N₂ adsorbed on Ru(0001) with an F precoverage of 11.8 nm⁻², 1.02 nm² cell by rev-vdW-DF2 => q_ads (Bader) -0.01 e, change in work function due to adsorption 0.03 eV, highest harmonic wavenumber of the adsorbate 2251 cm^-1
Br–Ag pair (neutral atoms, isolated), lowest electronic state found, classical scattering by the repulsive part of the potential, Ag striking Br at rest, by laboratory energy by scalar-relativistic r2SCAN (remark: not checked against measurements) => Sn at 235 eV 524 eV Å², Sn at 705 eV 1030 eV Å², Sn at 2350 eV 1930 eV Å², Sn at 7050 eV 3020 eV Å²